r²SCAN+rVV10 run on Fr2LiCmI6 (Fm-3m) finished: average Bader volume of Fr = 46.9 Å^3, average Bader volume of Li = 4.1 Å^3, mean atomic basin volume of curium from Bader analysis = 21.0 Å^3, average Bader volume of I = 51.8 Å^3